r2SCAN+U+rVV10 run on C2H14F4N2O2V (P-1, no. 2) finished: me* (7° from [1−10]) = 17 mₑ